Task: estimate the r2SCAN+U result for Ni2Rh3O8 (R-3m).
Answer: calculated band gap 0.00 eV